Task: estimate the RPBE ΔSCF on r²SCAN+rVV10 geometries result for a surface Ta atom (bonded to 5 N, and to Cl and Zr of the adsorbate; 0.5 Å below the adsorbate-free surface's top heavy atom; one of 2 alike) beside intact adsorbed ZrCl4 on distorted, bare (100) slab of cubic TaN (adsorption density 0.65 nm⁻²) (remark: its lab check passed, but had no case like this; the thin slab distorts; the surface is metastable, as it has a lower form; the slab is probably too thin, so it may be 0.4 eV off).
Answer: core-level Ta 4f7/2 binding-energy shift (relative to the substrate's own line) -0.20 eV